Simulation summary

anticotunnite Li2S, (010) facet, 9.4-Å-thick slab by HISS → ionization potential 6.00 eV
CuSbS2 in C2/c, (110) surface, 14.7 Å film by hybrid DFT (HSE06) (remark: doubtful: this k-mesh is coarse for a metal) → ionization potential 5.13 eV [observed: CuSbS2 (phase not stated): ionisation energy = 4.98 eV (surface cleaned in vacuo, thermally treated, XPS)]
Cd3ZnSTe3 in R3m, (11-20) surface, 4.4 Å film by optPBE-vdW → ionization potential 5.68 eV
BaSrCl4 in R-3m, (11-20) surface, 7.5 Å film by DFT (PBEsol) → ionization potential 5.95 eV
As2 Mg2 Sr1 in P-3m1, (10-11) facet, 16.9-Å-thick slab by hybrid DFT (HSE06) → ionization potential 4.14 eV
CsLiSnCl6 in P312, (11-20) surface, 13.0 Å film by DFT (r2SCAN) → ionization potential 6.65 eV
Cu1 Sc1 Se2 Sn1 Te1 in Cmcm, (110) facet, 11.3-Å-thick slab by r²SCAN+SOC → ionization potential 5.20 eV
Po in Pm-3m, (311) facet, 6.0-Å-thick slab by hybrid DFT (HSE06) → ionization potential 4.95 eV
Ag1 Er1 Te2 in P-42_1m, (100) facet, 3.5-Å-thick slab by hybrid DFT (HSE06) → ionization potential 5.38 eV
Cs2 H4 Pt1 in P4_2/mnm, (100) facet, 12.2-Å-thick slab by DFT (PBEsol) → ionization potential 4.34 eV
KAuTe2 in P4/mbm, (100) surface, 12.1 Å film by WC → ionization potential 5.09 eV
O1 Pr1 Sb1 Zn1 in P4/nmm, (101) facet, 3.7-Å-thick slab by hybrid DFT (HSE06) (remark: doubtful) → ionization potential 3.38 eV
rock-salt AgCl in Fm-3m, (001) surface, 10.9 Å film by TPSS → ionization potential 5.49 eV [observed: AgCl (Fm-3m): ionisation energy = 6 eV (photoemission threshold)]
Cu1 F4 Pb1 in C2/m, (010) facet, 11.5-Å-thick slab by DFT (PBEsol) → ionization potential 6.98 eV
Cd1 S3 Zn2 in R3m, (11-20) facet, 5.8-Å-thick slab by DFT (PBEsol) → ionization potential 6.10 eV
Hf1 S8 Zr3 in R-3m, two-dimensional crystal, 1L nanosheet by TASK → ionization potential 6.91 eV
F6 Ra1 Sr2 in I4/mmm, (100) facet, 8.4-Å-thick slab by HSE12 → ionization potential 8.26 eV
Ca2 H1 N1 in R-3m, (11-20) facet, 7.1-Å-thick slab by DFT (PBEsol) → ionization potential 2.87 eV
Ga2 S1 Te1 in P6_3mc, two-dimensional crystal, 2 ML by SCAN+rVV10 (remark: doubtful) → ionization potential 4.41 eV
Ge1 Pt1 S1 in Pca2_1, (100) facet, 11.7-Å-thick slab by DFT (PBEsol) → ionization potential 4.96 eV
Br2 S2 Zr1, substitutional Sb impurity at the S site (Sb(S)) (site 1 of 2) in a sheet, 25% Sb doping by HISS (remark: doubtful) → ionization potential 6.19 eV
Pb1 Sn1 Te2 in R-3m, (11-20) facet, 11.2-Å-thick slab by SCAN → ionization potential 4.50 eV
SrGeV2O8 in C2/m, (100) surface, 4.2 Å film by DFT (PBEsol) → ionization potential 6.41 eV
HgZn3STe3 in P3m1, (11-20) surface, 4.2 Å film by BEEF-vdW → ionization potential 5.81 eV
Ca1 Ge1 O3 in C2/c, (001) facet, 5.4-Å-thick slab by DFT (r2SCAN) → ionization potential 6.19 eV
Ca1 F6 Ti1, (001) slab, ≈8 Å thick, F → H substitution at the outermost F sites by DFT-LDA → ionization potential 6.97 eV
S3 Se1 Sn2 in C2/m, two-dimensional crystal, 2 ML by rev-vdW-DF2 → ionization potential 6.39 eV
Cd1 K2 S4 Sn1 in C2, (100) facet, 10.6-Å-thick slab by DFT (r2SCAN) → ionization potential 5.97 eV
InCrS3 in Cmc21, sheet, 2 layers by DFT-LDA → ionization potential 6.09 eV
Cs1 Ga1 P1 in Immm, (100) facet, 7.7-Å-thick slab by MGGAC → ionization potential 4.00 eV
Br6 Cd1 Mn2, two-dimensional crystal by DFT (r2SCAN) → ionization potential 6.69 eV
O8 W2 Zr1, substitutional S impurity at the O site (S(O)) (1-fold site) in a sheet, 1 out of 24 by HSE12s (remark: doubtful) → ionization potential 8.83 eV